Calculated properties

| compound | space group | theory | work of adhesion to Pd(001) by r2SCAN [J/m²] | energy of the interface with Pd(001) by r2SCAN [J/m²] | wetting ratio with Pd(001) by r2SCAN |
|---|---|---|---|---|---|
| Ba2 Cu1 O4 Sc1 | P4/mmm | r2SCAN meta-GGA | 1.11 | 1.54 | 0.32 |
| Sr2ZnMoO6 | I4/m | r2SCAN meta-GGA | 0.95 | 1.73 | 0.27 |